Calculated properties

Formula, Case, Functional, Remark, "Defect formation energy at the lowest-energy site, q = +2 [eV]"
O-site vacancy in an amorphous InGaZnO₄ model cooled at 3 K/ps, "168-atom model no. 1, EF = E_CBM, chemical potential from ½O₂", HSE06 (relaxed in HSE06), a learned potential made the glass; not checked against measurements; corrected for the glass's own relaxation, 2.25